Calculated properties

Within r2SCAN+rVV10, I4/m Ti5Te4(100) on Pnma Sr3SiO(100) (remark: this method failed a lab check: work of separation) is found to have an interfacial work of separation of 0.565 J/m^2.
high-temperature BaSiO3(001) covered by cubic Ir3Ge7(110) was studied in r2SCAN+rVV10 (remark: this method failed a lab check: work of separation), where its interfacial work of separation equals 0.624 J/m^2.
Within r2SCAN+rVV10, tetragonal CuGaS2(110) covered by cubic SnTe(110), coincidence cell 2 is found to have an interfacial work of separation of 0.362 J/m^2, a smallest cross-interface atomic separation of 2.64 Å and an interface dipole (ID) of -0.752 eV.
Within HSE, the potassium hafnium oxide K2HfO3 in Pnma is found to have a calculated band-gap energy of 5.2 eV.
Within r2SCAN+rVV10, wurtz-stannite AgCd2GaS4(100) covered by monoclinic ZrO2(11-1) is found to have an interfacial work of separation of 0.722 J/m^2, a smallest cross-interface atomic separation of 1.86 Å and an interface dipole (ID) of -0.788 eV.
orthorhombic BaMgF4(010) covered by orthorhombic SrSn(010) was studied in r2SCAN+rVV10 (remark: this method failed a lab check: work of separation), where its interfacial work of separation equals 0.408 J/m^2.
R32 Ni3Se2(01-12) on Imma MgB7(010) was studied in r2SCAN+rVV10 (remark: this method failed a lab check: work of separation), where its interfacial work of separation equals 2.31 J/m^2.
Within r2SCAN+rVV10, δ-TaNi3(001) covered by body-centered cubic Li(111) is found to have an interfacial work of separation of 2.42 J/m^2, a smallest cross-interface atomic separation of 2.31 Å and a work function of Li minus that of TaNi3 of -2.03 eV.
P-3m1 SrMg2Sb2(10-11) on P63/mmc MoSe2(0001) was studied in r2SCAN+rVV10, where its interfacial work of separation equals 0.363 J/m^2, its smallest cross-interface atomic separation equals 2.81 Å and its interface dipole (ID) equals -0.498 eV.
a cubic Ca3SnO(110)/cubic PbTe(100) stack was studied in r2SCAN+rVV10 with HSE06 band edges, where its valence band offset (Ca3SnO relative to PbTe) equals 1.55 eV and its conduction band offset (Ca3SnO relative to PbTe) equals 1.41 eV.
Within r2SCAN+rVV10, tetragonal LaCuOSe(101) covered by δ-TaNi3(001) is found to have a smallest cross-interface atomic separation of 1.92 Å and an interface dipole (ID) of 0.791 eV.
Within r2SCAN+rVV10, cubic AgCl(100) covered by orthorhombic Zn2SnO4(001) [spinel (100)] is found to have an interfacial work of separation of 0.874 J/m^2, a smallest cross-interface atomic separation of 2.17 Å and an interface dipole (ID) of -0.615 eV.
Within r2SCAN+rVV10, tetragonal MoO2(100) covered by body-centered cubic Na(110), coincidence cell 2 is found to have an interfacial work of separation of 1.49 J/m^2, a smallest cross-interface atomic separation of 2.19 Å and a work function of Na minus that of MoO2 of -3.30 eV.
Within r2SCAN+rVV10, cubic BaTe(100) covered by trigonal La2O2S(0001) is found to have an interfacial work of separation of 0.603 J/m^2, a smallest cross-interface atomic separation of 2.56 Å and an interface dipole (ID) of -0.561 eV.
Within r2SCAN+rVV10, cubic FeS2(100) covered by monoclinic HfTe3(001) is found to have a smallest cross-interface atomic separation of 3.25 Å and an interface dipole (ID) of -0.152 eV.
body-centered cubic W(100) covered by hexagonal WN(10-10) was studied in r2SCAN+rVV10, where its interfacial work of separation equals 4.11 J/m^2, its smallest cross-interface atomic separation equals 2.01 Å and its work function of WN minus that of W equals 0.567 eV.
Within r2SCAN+rVV10, Fm-3m ErSb(100) on P6/mmm LaZn5(11-21) is found to have an interfacial work of separation of 1.36 J/m^2, a smallest cross-interface atomic separation of 2.65 Å and a work function of ErSb minus that of LaZn5 of 0.251 eV.
Within r2SCAN+rVV10, orthorhombic MgTi2O5(110) covered by A15 W(100) is found to have a smallest cross-interface atomic separation of 2.05 Å and an interface dipole (ID) of 1.28 eV.
cubic YB12(110) covered by orthorhombic Pd3S(001) was studied in r2SCAN+rVV10, where its interfacial work of separation equals 3.16 J/m^2, its smallest cross-interface atomic separation equals 2.16 Å and its work function of Pd3S minus that of YB12 equals 1.08 eV.
Within r2SCAN+rVV10, Im-3m W(111) on P63/mmc AlTi4N3(0001) is found to have an interfacial work of separation of 4.62 J/m^2, a smallest cross-interface atomic separation of 2.48 Å and a work function of W minus that of AlTi4N3 of -0.626 eV.
Within r2SCAN+rVV10 with HSE06 band edges, RuAl(110) on a ZrO2(110) (polar orthorhombic hafnia structure) substrate is found to have an n-type Schottky barrier height of 2.01 eV.
Within r2SCAN+rVV10, tetragonal CuGaS2(101) covered by trigonal Ho2O2Se(0001) is found to have an interfacial work of separation of 0.489 J/m^2, a smallest cross-interface atomic separation of 1.98 Å and an interface dipole (ID) of -0.782 eV.
cubic Cs2SnCl6(111) covered by cubic Cs2PtCl6(111) was studied in r2SCAN+rVV10, where its interfacial work of separation equals 0.339 J/m^2, its smallest cross-interface atomic separation equals 3.60 Å and its interface dipole (ID) equals 0.0834 eV.
a zircon TbVO4(110)/cuprite Cu2O(111) stack was studied in r2SCAN+rVV10 with HSE06 band edges (remark: 4f levels left out), where its valence band offset (TbVO4 relative to Cu2O) equals -3.11 eV and its conduction band offset (TbVO4 relative to Cu2O) equals -0.605 eV.